Calculations on TlCaSeI in No. 160 with DFT-LDA yield a static dielectric constant of 11.4.